Simulation summary

When Zr2Al intermetallic (P-62m) is calculated with LDA, the density of states within about 0.2 eV of the Fermi level is 0.898 states/eV per atom. We ran HSE06 on the yttrium cobalt platinum carbide Y2CoPtC (P4/mmm) and found that its density of states within about 0.2 eV of the Fermi level is 0.349 states/eV per atom. When NiCu3Ag2 (P-3m1) (-1% uniaxial strain along [0001]) is calculated with optB88-vdW, the density of states within about 0.2 eV of the Fermi level is 0.478 states/eV per atom, the energy relative to the unstrained cell is 0.611 meV/atom and the uniaxial stress, positive in tension is -1.765 GPa. We ran BEEF-vdW on the barium lanthanum iridium germanide BaLaIr2Ge2 (P4mm) and found that its density of states within about 0.2 eV of the Fermi level is 0.587 states/eV per atom. We ran r2SCAN+SOC on RuAl3 intermetallic (Cmcm) and found that its density of states within about 0.2 eV of the Fermi level is 0.337 states/eV per atom. When RhNi2Al3 intermetallic (P-3m1) is calculated with vdW-DF3-opt1, the density of states within about 0.2 eV of the Fermi level is 0.543 states/eV per atom. We ran r2SCAN+rVV10 on TaCuCo4 intermetallic (F-43m) and found that its density of states within about 0.2 eV of the Fermi level is 1.024 states/eV per atom, its spin polarisation near the Fermi level is -57.50 % and its largest spin moment on one atom is 1.646 μB. When the scandium sulfide Sc4S (R-3m) is calculated with HSE06, the density of states within about 0.2 eV of the Fermi level is 0.968 states/eV per atom, the shear modulus (Hill average) is 22.20 GPa, the Young's modulus (Hill average) is 59.88 GPa, the elastic constant C11 is 131.5 GPa, the elastic constant C12 is 39.95 GPa and the elastic constant C13 is 26.77 GPa. We ran r2SCAN on the nickel iron antimonide Ni6FeSb (Cmmm) and found that its density of states within about 0.2 eV of the Fermi level is 0.970 states/eV per atom, its spin polarisation near the Fermi level is -54.60 % and its largest spin moment on one atom is 3.240 μB. When ScAuZn2 (Fm-3m) is calculated with optB88-vdW, the density of states within about 0.2 eV of the Fermi level is 0.304 states/eV per atom and the mean Fermi velocity is 6.514 10⁵ m/s. When NiGaO3 (P63/mmc) is calculated with optB86b-vdW, the density of states within about 0.2 eV of the Fermi level is 0.266 states/eV per atom, the spin polarisation near the Fermi level is 98.80 % and the largest spin moment on one atom is 0.753 μB. When body-centered cubic K (+2% equibiaxial strain in (001)) is calculated with LDA, the density of states within about 0.2 eV of the Fermi level is 0.774 states/eV per atom, the mean Fermi velocity is 8.154 10⁵ m/s, the Drude plasma energy (mean over directions) is 4.090 eV, the Drude plasma energy (in the basal plane) is 4.089 eV, the Drude plasma energy (along c) is 4.092 eV and the resistivity times mean free path, ρλ (mean over directions) is 23.05 10⁻¹⁶ Ω m². Experimentally, unstrained K (Im-3m) has a plasma energy of 3.94 eV (from optical plasma edge, core polarisation neglected), a plasma energy of 3.84 eV (300 K, extrapolated from infrared, Drude fit from infrared) and a plasma energy of 3.9 eV. When HfPt2Cu intermetallic (I4/mmm) is calculated with AM05, the density of states within about 0.2 eV of the Fermi level is 0.360 states/eV per atom and the mean Fermi velocity is 5.861 10⁵ m/s. We ran PBEsol on CrB-type BNb (+1.6% equibiaxial strain in (001)) and found that its density of states within about 0.2 eV of the Fermi level is 0.250 states/eV per atom, its mean Fermi velocity is 5.841 10⁵ m/s, its energy relative to the unstrained cell is 10.25 meV/atom and its mean in-plane stress, positive in tension is 8.847 GPa. When the platinum phosphide Pt3P2 (P-4m2) is calculated with LDA, the density of states within about 0.2 eV of the Fermi level is 0.672 states/eV per atom. We ran LAK on C15 Cr2Nb (Fd-3m) (uniaxial strain ∥ [001]: +1.6%, transverse dimensions constant) and found that its density of states within about 0.2 eV of the Fermi level is 0.928 states/eV per atom, its energy relative to the unstrained cell is 3.145 meV/atom and its uniaxial stress, positive in tension is 4.522 GPa. We ran LDA on Ge3Si2C (I-4m2) (at 2.5 GPa) and found that its density of states within about 0.2 eV of the Fermi level is 0.053 states/eV per atom. When the vanadium nitride V4N3 (I4/mmm) is calculated with HISS, the density of states within about 0.2 eV of the Fermi level is 0.189 states/eV per atom. We ran WC on the yttrium indium scandium telluride YInSc2Te2 (P4mm) (+0.8% equibiaxial strain in (001)) and found that its density of states within about 0.2 eV of the Fermi level is 0.993 states/eV per atom. We ran PBEsol on the tantalum silicide Ta2Si (I4/mcm) (ε_[100] = -1.2%, uniaxial) and found that its density of states within about 0.2 eV of the Fermi level is 0.554 states/eV per atom, its energy relative to the unstrained cell is 1.753 meV/atom and its uniaxial stress, positive in tension is -2.892 GPa. We ran TM on NbRu (Pmmn) and found that its density of states within about 0.2 eV of the Fermi level is 1.337 states/eV per atom and its mean Fermi velocity is 3.419 10⁵ m/s. We ran HSE12 on CaPd7 intermetallic (Fm-3m) and found that its density of states within about 0.2 eV of the Fermi level is 0.821 states/eV per atom. When VGeSb (I4mm) (on the lattice of VGeAs) is calculated with PBEsol, the density of states within about 0.2 eV of the Fermi level is 0.419 states/eV per atom and the mean Fermi velocity is 3.452 10⁵ m/s. When BaAu2Sn intermetallic (R-3m) is calculated with PBEsol, the density of states within about 0.2 eV of the Fermi level is 0.458 states/eV per atom, the mean Fermi velocity is 6.765 10⁵ m/s, the shear modulus (Hill average) is 18.83 GPa, the Young's modulus (Hill average) is 50.40 GPa, the elastic constant C11 is 87.84 GPa and the elastic constant C12 is 45.03 GPa. We ran PBEsol on CuGeHf4N2 (P-6m2) and found that its density of states within about 0.2 eV of the Fermi level is 0.361 states/eV per atom, its shear modulus (Hill average) is 83.82 GPa, its Young's modulus (Hill average) is 217.1 GPa, its elastic constant C11 is 286.3 GPa, its elastic constant C12 is 118.4 GPa and its elastic constant C13 is 124.2 GPa. When Ta2CrIr intermetallic (P4/mmm) (-1.2% equibiaxial strain in (001)) is calculated with LAK, the density of states within about 0.2 eV of the Fermi level is 0.661 states/eV per atom, the mean Fermi velocity is 3.835 10⁵ m/s, the energy relative to the unstrained cell is 5.444 meV/atom and the mean in-plane stress, positive in tension is -3.415 GPa. When ScGe (Cmcm) is calculated with BLYP, the density of states within about 0.2 eV of the Fermi level is 0.566 states/eV per atom and the mean Fermi velocity is 4.031 10⁵ m/s. We ran PBEsol on BaMgAg intermetallic (I4/mmm) and found that its density of states within about 0.2 eV of the Fermi level is 0.770 states/eV per atom, its shear modulus (Hill average) is 10.42 GPa, its Young's modulus (Hill average) is 27.50 GPa, its elastic constant C11 is 41.75 GPa, its elastic constant C12 is 16.97 GPa and its elastic constant C13 is 21.44 GPa. We ran TM on C11b Cr2Al (I4/mmm) (-0.8% biaxial strain in the (110) plane) and found that its density of states within about 0.2 eV of the Fermi level is 0.825 states/eV per atom, its mean Fermi velocity is 2.807 10⁵ m/s, its energy relative to the unstrained cell is 2.044 meV/atom and its mean in-plane stress, positive in tension is -3.352 GPa. We ran r2SCAN on AlTe (Fm-3m) (on the lattice of GaTe) and found that its density of states within about 0.2 eV of the Fermi level is 0.439 states/eV per atom and its mean Fermi velocity is 9.834 10⁵ m/s. When the copper niobium antimonide CuNb2Sb3 (P-4m2) is calculated with rSCAN, the density of states within about 0.2 eV of the Fermi level is 0.555 states/eV per atom. When Cd3ZnIn2 (P4/mmm) is calculated with HSE06, the density of states within about 0.2 eV of the Fermi level is 0.309 states/eV per atom.